DFT results

splitting of Ir(CH2CHCH2)2(CH2CHCH)* into co-products Ir(CH2CHCH2)2* and CH2CHCH* on the (100) face of iridium | harmonic transition-state theory on rev-vdW-DF2 (remark: this method missed its lab check on barriers) | log10 of the forward rate constant in s⁻¹ (200 °C): 9.8 | log10 of the forward rate constant in s⁻¹ (300 °C): 10.5 | log10 of the forward rate constant in s⁻¹ (400 °C): 10.9 | log10 of the backward rate constant in s⁻¹ (300 °C, per site at unit coverages): 3.4
sapphire (Al2O3), Re_Al defect, net spin moment: 1 μB for charge -3, 0 μB for charge -4 | r2SCAN + one-dimensional multiphonon theory with HSE06 coupling (remark: one charge is never the lowest (negative U); an unsure charge correction; the repulsion is overstated; such values missed their lab check badly, and real capture can be far faster) | direct multiphonon capture cross-section at 300 K (electron capture at charge -3): 6.5e-20 cm²
hydroxylated bixbyite In2O3(111) substrate with 3.4 × 10¹⁴ bridging OH groups/cm², Sn atom (in C6H18N3Sn; bonded to 3 N, and to O of the surface) of the adsorbed product of the step O-H* + Sn(NMe2)4 → O-Sn(NMe2)3* + HNMe2, θ = 0.56 nm⁻² | r2SCAN+rVV10 (remark: the product may have lower forms) | shortest bond length Sn-N: 2.03 Å | longest bond length Sn-N: 2.11 Å | bond length Sn-O (to the surface): 1.92 Å | height above the adsorbate-free surface's top heavy atom: 1.6 Å
monoclinic HfO2, C_O–La_Hf complex, O site, CN = 4 (Hf), d_avg = 2.20 Å, M = 1 μB (q = 0), 0 μB (q = -1) | HISS (remark: the host also self-traps holes; such values missed their lab check) | vertical emission energy if radiative (hole capture at charge -1): 2.65 eV | vertical photoionization energy (hole release from charge 0): 5.06 eV
Al7BN8 (Cm, no. 8), Fe_Al defect, alloy with ordered site occupancy, 4b crystallographic site with 4 adjacent nitrogen atoms, 1.90 Å away on average | r2SCAN with HSE06 band edges (remark: the carriers may be the host's own; a charge may not be stable; a further charge may be stable; this method missed its lab check) | lowest stable charge: -2 e
BAs (space group F-43m) doped with Si to 2.3×10²¹ cm⁻³ (6.25% substitution of As), neutral dopants in a periodic supercell, undoped r2SCAN lattice parameters, without SOC | LAK on r2SCAN geometries (remark: not checked against measurements) | band velocity relative to the undoped band's (corrected for the array's band folding, at the Fermi surface): 0.98 | spectral weight kept by the unfolded band (at the Fermi surface): 90 % | share of the band on Si (at the Fermi surface): 6.0 % | share of the band on the replaced atom before doping (at the Fermi surface): 3.4 %
InGaZnO4 (P2/m, no. 10), Mg_Zn–W_In complex, Ga and Zn ordered in rows, charge +2, spin 1/2, on the In site with 6 O at a mean 2.19 Å, about C1 symmetry, nucleus: In with 6 O at 2.13 to 2.31 Å, 3.33 Å from the atom with the most spin | DD-PBE0 on HSE06 geometries (remark: sensitive to the k-mesh; the isotropic part lacks core polarization) | isotropic ¹¹⁵In hyperfine coupling a: 38.3 MHz | axial ¹¹⁵In hyperfine coupling b (A∥ = a + 2b): 0.63 MHz
aqueous Y(OH)2(H2O)-OY(OH)2(H2O) + HCl reaction (Y–O cleavage, Y2O3 cluster model), 3 additional explicit water molecules, 1 M preassociated etchant, incoming ligand binds to the metal first | B3LYP-D4/C-PCM (remark: this method missed its lab check; the metal has fewer neighbors than in many solids, so may react far more easily than its film; the metal may hold too few waters; ωB97M-V's barriers on metals are below measured ones; forms with a further bridge, which can be much lower, were left out) | Gibbs energy rise at 25 °C (between the two points that set ωB97M-V's barrier): 44.4 kJ/mol
amorphous ternary oxide containing indium and gallium in a mole ratio of 3 to 1, O atom (neighbours In at 2.04 Å (which has 5 O), In at 2.12 Å (6 O), In at 2.21 Å (6 O)), quenched sample no. 8, free of defects, convolved with a 1 eV broadening function, energies calibrated on the observed peak of ZnO | LAK with a full core hole on r2SCAN geometries (remark: such values missed their lab check; a learned potential made the glass) | onset of the O K-edge absorption (where the cross-section reaches 0.25 Mb): 530.98 eV | centroid of the O K-edge absorption (over 528 to 548 eV): 538.30 eV | peak energy of the O K-edge absorption (1st of 3 peaks): 532.9 eV | peak energy of the O K-edge absorption (2nd of 3 peaks): 537.5 eV | peak energy of the O K-edge absorption (3rd of 3 peaks): 545.4 eV
gaseous MoCl2(NCMe), name: (acetonitrile)dichloromolybdenum | ωB97M-V//ωB97X-D3(BJ) (remark: not checked against measurements; a ground state's spin is unsure; the ion may have a lower form) | adiabatic electron affinity: 1.80 eV
a shorted capacitor of polar (Pca21) Hf0.5Zr0.5O2 (111) between Pt(111) electrodes, 6 cation planes thick, ordered alloy, fcc Pt strained to fit the film, abrupt single-domain model, polarization counted from cubic fluorite, with 1/2 N added for each outermost cation at its top interface | PBEsol on r2SCAN+rVV10 geometries (remark: not checked against measurements; an electrode reconstructed) | difference between the polarities in the two interfaces' mean electron barrier (polarized up minus down): -0.35 eV | energy difference between the polarities (polarized up minus down): -0.02 J/m²
*CHCCHCC → *CHCCCC + *H on the Al/Ru-terminated RuAl(110) facet | rev-vdW-DF2 (remark: this method missed its lab check) | activation barrier from the adsorbed reactant: 1.46 eV